DFT results

At the PBE0-D3(BJ)//ωB97X-D3(BJ) level, the gas-phase reaction WClF5 + HCl → WCl2F4 + HF (remark: the same calculation in ωB97M-V missed its lab check on transition metals' reaction enthalpies) shows a reaction enthalpy at 298 K of 27.4 kJ/mol.